First-principles data

When TiSnOF$_4$ [P4, no. 75] is calculated with r2SCAN with independent particles and HSE06's gap, at long wavelengths, the independent-particle birefringence Δn in the long-wavelength limit is 0.203 and the index of refraction n(λ → ∞) at the independent-particle level is 1.77.